[SevenNet-l3i5 (machine-learned potential)] Sc2CO [R3m]: lowest zone-centre optic mode frequency (negative when imaginary) = 120.3 cm⁻¹
[DFT-PBEsol] Co2 Fe1 [C2/m, monoclinic]: unit-cell parameter a = 10.83 Å, cell length b = 2.468 Å, c = 4.927 Å, ρ = 9.007 g/cm³, ⟨dNN⟩ = 2.432 Å, β (conventional cell) = 103.4 °
[DFT (r2SCAN)] Hf2 N6 V1 Zr3 [C2, monoclinic], uniaxial [010] strain of +3%: DOS within ~0.4 eV of EF = 0.354 states/eV per atom, E_strain = 10.05 meV atom⁻¹, σ_uniaxial (tensile > 0) = 9.452 GPa
[DFT-PBE] GeSiCSn [Cm]: DOS within ~0.2 eV of EF = 0.306 states/eV per atom